Relaxed structures from a DFT study of Pt at the (11-22)[1-100] symmetric tilt grain boundary in hcp Ru

They can include metastable forms and reference structures, such as a clean host or a free molecule. Learned potentials proposed many of the starting structures, and made any amorphous part.

A slab (PtRu176, net moment 0.1 μB), relaxed in r2SCAN with the first 24 atoms held:
177
Lattice="9.3673 5.0477 0 0 10.0955 0 0 0 36.82" pbc="T T F"
Ru 3.11 3.058 16.586
Ru 3.917 5.582 16.586
Ru 8.601 5.582 16.586
Ru 3.11 8.106 16.586
Ru 7.793 8.106 16.586
Ru 3.917 10.629 16.586
Ru 8.601 10.63 16.586
Ru 7.793 13.153 16.586
Ru 0.765 2.327 17.836
Ru 1.579 4.851 17.836
Ru 6.262 4.851 17.836
Ru 0.765 7.375 17.836
Ru 5.448 7.375 17.836
Ru 1.579 9.899 17.836
Ru 6.262 9.899 17.836
Ru 5.448 12.423 17.836
Ru 3.112 3.066 19.086
Ru 3.915 5.59 19.086
Ru 8.599 5.59 19.086
Ru 3.112 8.114 19.086
Ru 7.795 8.114 19.086
Ru 3.915 10.637 19.086
Ru 8.599 10.637 19.086
Ru 7.795 13.161 19.086
Ru 1.539 1.993 6.497
Ru 0.804 4.513 6.497
Ru 5.488 4.513 6.497
Ru 1.539 7.041 6.497
Ru 6.223 7.041 6.497
Ru 0.804 9.56 6.497
Ru 5.488 9.56 6.497
Ru 6.223 12.088 6.497
Ru 3.141 3.807 7.472
Ru 3.887 6.331 7.471
Ru 8.57 6.331 7.471
Ru 3.142 8.855 7.472
Ru 7.825 8.855 7.472
Ru 3.887 11.379 7.471
Ru 8.57 11.379 7.471
Ru 7.825 13.903 7.472
Ru 0.764 3.061 8.644
Ru 5.447 3.061 8.644
Ru 1.58 5.585 8.643
Ru 6.264 5.585 8.643
Ru 0.764 8.108 8.644
Ru 5.447 8.108 8.644
Ru 1.58 10.633 8.643
Ru 6.264 10.633 8.643
Ru 3.132 2.359 9.762
Ru 3.895 4.883 9.761
Ru 8.579 4.882 9.761
Ru 3.132 7.407 9.762
Ru 7.815 7.407 9.762
Ru 3.895 9.93 9.761
Ru 8.579 9.93 9.761
Ru 7.815 12.454 9.762
Ru 0.779 1.607 10.931
Ru 1.565 4.131 10.931
Ru 6.249 4.131 10.931
Ru 0.779 6.655 10.931
Ru 5.463 6.655 10.931
Ru 1.565 9.179 10.931
Ru 6.249 9.179 10.931
Ru 5.463 11.703 10.931
Ru 3.905 3.428 12.053
Ru 3.122 5.951 12.051
Ru 7.806 5.951 12.051
Ru 3.905 8.475 12.052
Ru 8.589 8.475 12.052
Ru 3.122 10.999 12.051
Ru 7.806 10.999 12.051
Ru 8.589 13.523 12.052
Ru 1.561 2.684 13.21
Ru 0.783 5.208 13.21
Ru 5.466 5.208 13.21
Ru 1.561 7.731 13.21
Ru 6.245 7.731 13.21
Ru 0.783 10.256 13.21
Ru 5.466 10.256 13.21
Ru 6.245 12.779 13.21
Ru 3.119 4.49 14.332
Ru 7.803 4.49 14.331
Ru 3.91 7.013 14.333
Ru 8.593 7.013 14.333
Ru 3.119 9.537 14.331
Ru 7.803 9.537 14.331
Ru 3.91 12.06 14.333
Ru 8.593 12.06 14.333
Ru 1.58 1.245 15.513
Ru 0.765 3.768 15.511
Ru 5.449 3.768 15.511
Ru 1.579 6.293 15.513
Ru 6.263 6.293 15.513
Ru 0.765 8.816 15.511
Ru 5.448 8.816 15.511
Ru 6.263 11.341 15.513
Ru 1.581 1.254 20.162
Ru 0.763 3.776 20.162
Ru 5.447 3.777 20.164
Ru 1.581 6.301 20.162
Ru 6.264 6.301 20.163
Ru 0.762 8.825 20.164
Ru 5.446 8.825 20.164
Ru 6.264 11.349 20.162
Ru 3.122 4.497 21.344
Ru 7.805 4.498 21.345
Ru 3.909 7.021 21.342
Ru 8.592 7.022 21.342
Ru 3.121 9.545 21.345
Ru 7.804 9.545 21.344
Ru 3.908 12.069 21.343
Ru 8.591 12.07 21.343
Ru 1.563 2.693 22.46
Ru 0.782 5.219 22.462
Ru 5.466 5.218 22.462
Ru 1.565 7.739 22.459
Ru 6.247 7.739 22.462
Ru 0.783 10.264 22.462
Ru 5.466 10.265 22.462
Ru 6.246 12.789 22.461
Ru 3.907 3.427 23.62
Ru 3.124 5.95 23.619
Ru 7.806 5.952 23.621
Ru 3.905 8.475 23.621
Ru 8.589 8.476 23.619
Ru 3.122 10.999 23.621
Ru 7.803 11 23.618
Ru 8.589 13.523 23.617
Ru 0.784 6.673 24.745
Ru 0.782 1.631 24.75
Ru 1.561 4.153 24.753
Ru 6.242 4.155 24.758
Ru 5.467 6.68 24.756
Ru 1.561 9.199 24.754
Ru 6.243 9.203 24.756
Ru 5.468 11.727 24.755
Ru 3.122 2.343 25.891
Ru 3.907 4.868 25.894
Ru 8.591 4.869 25.896
Ru 3.119 7.392 25.893
Ru 7.807 7.392 25.891
Ru 3.909 9.916 25.892
Ru 8.593 9.924 25.88
Ru 7.805 12.444 25.89
Ru 0.791 3.088 27.046
Ru 0.791 8.14 27.047
Ru 1.552 10.663 27.044
Ru 5.472 3.091 27.056
Ru 1.552 5.614 27.052
Ru 6.241 5.616 27.055
Ru 5.473 8.139 27.055
Ru 6.241 10.66 27.056
Ru 3.106 3.789 28.175
Ru 3.927 6.32 28.173
Ru 8.597 6.33 28.174
Ru 3.108 8.835 28.168
Ru 7.788 8.847 28.162
Ru 3.921 11.367 28.182
Ru 8.603 11.369 28.174
Ru 7.789 13.884 28.178
Ru 1.578 2.02 29.324
Ru 0.795 4.542 29.325
Ru 5.48 4.541 29.349
Ru 1.551 7.053 29.337
Ru 0.802 9.568 29.333
Ru 5.488 9.595 29.348
Ru 6.229 12.118 29.347
Ru 6.233 7.065 29.357
Ru 3.896 2.728 30.338
Ru 3.149 5.251 30.322
Ru 7.825 5.266 30.328
Ru 3.883 7.775 30.321
Ru 3.141 10.273 30.346
Ru 7.82 10.276 30.315
Ru 8.561 12.807 30.335
Ru 8.572 7.783 30.363
Pt 0.759 0.883 31.503

A slab (PtRu175, net moment 0.1 μB), relaxed in r2SCAN with the first 24 atoms held:
176
Lattice="9.3673 5.0477 0 0 10.0955 0 0 0 36.82" pbc="T T F"
Ru 3.11 3.058 16.586
Ru 3.917 5.582 16.586
Ru 8.601 5.582 16.586
Ru 3.11 8.106 16.586
Ru 7.793 8.106 16.586
Ru 3.917 10.629 16.586
Ru 8.601 10.63 16.586
Ru 7.793 13.153 16.586
Ru 0.765 2.327 17.836
Ru 1.579 4.851 17.836
Ru 6.262 4.851 17.836
Ru 0.765 7.375 17.836
Ru 5.448 7.375 17.836
Ru 1.579 9.899 17.836
Ru 6.262 9.899 17.836
Ru 5.448 12.423 17.836
Ru 3.112 3.066 19.086
Ru 3.915 5.59 19.086
Ru 8.599 5.59 19.086
Ru 3.112 8.114 19.086
Ru 7.795 8.114 19.086
Ru 3.915 10.637 19.086
Ru 8.599 10.637 19.086
Ru 7.795 13.161 19.086
Ru 1.518 1.928 6.479
Ru 0.74 4.507 6.494
Ru 5.547 4.542 6.491
Ru 1.532 7.05 6.496
Ru 6.246 7.043 6.502
Ru 0.782 9.551 6.502
Ru 5.49 9.559 6.492
Ru 6.241 12.086 6.497
Pt 3.152 3.804 7.366
Ru 8.57 6.339 7.466
Ru 3.897 6.361 7.464
Ru 3.138 8.854 7.471
Ru 7.82 8.866 7.468
Ru 3.881 11.345 7.453
Ru 8.559 11.389 7.464
Ru 7.826 13.913 7.471
Ru 0.769 3.057 8.639
Ru 5.455 3.052 8.646
Ru 1.573 5.594 8.637
Ru 5.449 8.11 8.647
Ru 6.257 10.63 8.646
Ru 6.263 5.587 8.659
Ru 0.765 8.095 8.651
Ru 1.574 10.624 8.65
Ru 3.132 2.352 9.78
Ru 3.9 4.899 9.77
Ru 8.583 4.882 9.765
Ru 3.13 7.404 9.756
Ru 7.821 7.408 9.759
Ru 3.895 9.929 9.758
Ru 8.581 9.932 9.759
Ru 7.803 12.457 9.761
Ru 0.778 1.608 10.933
Ru 1.566 4.128 10.926
Ru 6.247 4.133 10.932
Ru 0.78 6.654 10.931
Ru 5.461 6.653 10.933
Ru 1.564 9.177 10.932
Ru 6.249 9.175 10.931
Ru 5.463 11.706 10.932
Ru 3.122 11.008 12.039
Ru 3.908 3.432 12.056
Ru 3.122 5.951 12.052
Ru 7.805 5.952 12.052
Ru 3.904 8.481 12.053
Ru 8.589 8.475 12.052
Ru 7.806 10.998 12.051
Ru 8.591 13.523 12.051
Ru 1.56 2.688 13.21
Ru 0.782 5.207 13.207
Ru 5.468 5.208 13.21
Ru 1.562 7.729 13.209
Ru 6.245 7.733 13.21
Ru 0.785 10.258 13.211
Ru 5.466 10.258 13.212
Ru 6.246 12.778 13.211
Ru 3.119 4.488 14.329
Ru 7.804 4.489 14.331
Ru 3.91 7.013 14.333
Ru 8.593 7.013 14.333
Ru 3.119 9.538 14.333
Ru 7.802 9.538 14.331
Ru 3.908 12.061 14.332
Ru 8.594 12.06 14.333
Ru 1.58 1.245 15.512
Ru 0.765 3.769 15.512
Ru 5.448 3.768 15.512
Ru 1.579 6.294 15.513
Ru 6.263 6.293 15.513
Ru 0.765 8.817 15.51
Ru 5.448 8.817 15.511
Ru 6.263 11.341 15.513
Ru 1.581 1.254 20.163
Ru 0.763 3.777 20.164
Ru 5.446 3.777 20.164
Ru 1.581 6.302 20.162
Ru 6.264 6.302 20.162
Ru 0.762 8.825 20.164
Ru 5.446 8.825 20.164
Ru 6.264 11.349 20.163
Ru 3.121 4.498 21.344
Ru 7.805 4.498 21.344
Ru 3.908 7.021 21.343
Ru 8.592 7.021 21.343
Ru 3.121 9.545 21.344
Ru 7.805 9.545 21.344
Ru 3.908 12.069 21.343
Ru 8.592 12.069 21.343
Ru 1.563 2.693 22.461
Ru 0.782 5.217 22.462
Ru 5.466 5.217 22.462
Ru 1.563 7.74 22.461
Ru 6.247 7.74 22.461
Ru 0.782 10.265 22.462
Ru 5.466 10.265 22.462
Ru 6.247 12.788 22.461
Ru 3.906 3.427 23.619
Ru 3.122 5.951 23.62
Ru 7.806 5.951 23.62
Ru 3.906 8.475 23.619
Ru 8.59 8.475 23.619
Ru 3.122 10.999 23.62
Ru 7.806 10.999 23.62
Ru 8.59 13.523 23.619
Ru 0.784 1.631 24.755
Ru 1.56 4.155 24.753
Ru 6.243 4.155 24.753
Ru 0.784 6.679 24.755
Ru 5.467 6.679 24.755
Ru 1.56 9.202 24.753
Ru 6.243 9.202 24.754
Ru 5.467 11.727 24.755
Ru 3.12 2.345 25.89
Ru 3.908 4.868 25.89
Ru 8.591 4.868 25.89
Ru 3.12 7.392 25.89
Ru 7.804 7.393 25.89
Ru 3.908 9.916 25.89
Ru 8.591 9.916 25.89
Ru 7.804 12.44 25.89
Ru 0.791 3.091 27.051
Ru 5.474 3.091 27.051
Ru 1.554 5.615 27.053
Ru 6.238 5.615 27.053
Ru 0.791 8.139 27.051
Ru 5.474 8.139 27.051
Ru 1.554 10.663 27.053
Ru 6.238 10.663 27.053
Ru 3.105 3.794 28.172
Ru 3.923 6.319 28.173
Ru 8.606 6.319 28.173
Ru 3.105 8.842 28.172
Ru 7.789 8.842 28.172
Ru 3.923 11.366 28.173
Ru 8.606 11.366 28.173
Ru 7.789 13.889 28.172
Ru 1.546 2.014 29.344
Ru 0.8 4.538 29.342
Ru 5.484 4.538 29.342
Ru 1.546 7.061 29.344
Ru 6.229 7.061 29.344
Ru 0.8 9.586 29.342
Ru 5.484 9.586 29.342
Ru 6.229 12.109 29.344
Ru 3.881 2.729 30.32
Ru 3.147 5.249 30.321
Ru 7.831 5.249 30.321
Ru 3.881 7.777 30.32
Ru 8.565 7.777 30.32
Ru 3.147 10.296 30.321
Ru 7.831 10.296 30.321
Ru 8.565 12.824 30.32
